Calculated properties

| Compound | Symmetry | Case | Method | Remark | Result |
|---|---|---|---|---|---|
| cobalt monosilicide (CoSi) | P2_13 | disorder due to antisite defects, long-range order parameter 0.50, where 1 is ordered and 0 random, begun with parallel moments, atoms at rest, averaged over directions, two spin channels in parallel | r²SCAN + Kubo-Greenwood on PBEsol geometries | not checked against measurements; spin mixing could raise it; the true value may be far higher, owing to localization; the lattice partly rebuilt itself on relaxing; a cell changed shape, which a film might not allow; not fully relaxed; this functional tends to overestimate metals' moments | ρ0 329 μΩ cm |
| gas-phase dissociation AlH2(SMe) → AlH2 + SMe | - | - | CCSD(T)//ωB97X-D3(BJ) | not checked against measurements | ΔE_diss(0 K) 3.91 eV |
| gas-phase negative-ion formation process SeH + e⁻ → H + Se⁻ | - | - | PBE0-D3(BJ)//ωB97X-D3(BJ) | not checked against measurements | thermochemical onset at 0 K 1.18 eV |
| Σ81 (778)[1-10] symmetric tilt grain boundary in bcc W | - | - | r²SCAN + Landauer transport | this method missed its lab check; may not be converged | AR 1.25 fΩ m²; electron reflection coefficient R (mean) 51.4 %; Landauer conductance per unit area 0.4101 ×10¹⁵ S/m² |